Compound; Symmetry; System; Theory; Remark; Result; measured
Au₃Al; Immm; -; HSE06; -; "density of states within about 0.2 eV of the Fermi level 0.200 states/eV per atom; mean Fermi velocity 11.03 10⁵ m/s"; -
LaH2I; P-3m1; -; LDA; -; electron effective mass 0.92 electron masses; -
CuCNO; P63mc; -; r²SCAN; doubtful; hole mass (harmonic mean over directions) 2.156 m_e; -
BaRh₂Sn; R3̄m; -1.5% [0001] uniaxial strain; HSE06; -; lowest optical phonon at the zone centre (negative if imaginary) 60.29 cm⁻¹; -
Mg₂TiO₄ (magnesium orthotitanate); P3̄m1; -; HSE06; -; formation energy -2.91 eV per atom; Mg2TiO4 (Fd-3m): formation enthalpy = -2163.3 kJ/mol (298 K)
HfNi₄Au; F4̄3m; -; r2SCAN-L; -; formation energy -0.42 eV per atom; -
NiGe (nickel germanide); P4/nmm; -4.5% biaxial strain parallel to (110), zero out-of-plane strain; HISS; without LO-TO splitting; highest zone-center phonon 371 cm⁻¹; -
Ba4Hf3O10; I4/mmm; at 2 GPa; HSE06; -; calculated band gap 5.21 eV; -
SrLiAs; P6₃/mmc; -; r²SCAN; without LO-TO splitting; highest zone-center phonon 387 cm⁻¹; -
Cd₅ZnS₄Te₂; P3m1; -; Stillinger-Weber (force field); -; bulk modulus 62 GPa; -
Na₂LiRhH₆; P3̄m1; -; PET-MAD-S 1.6 (machine-learned potential); -; volume 11.5 Å³ per atom; -
CsAg₂F₃; Immm; -; r2SCAN+D3(BJ)-ATM+SOC; -; formation energy -1.72 eV per atom; -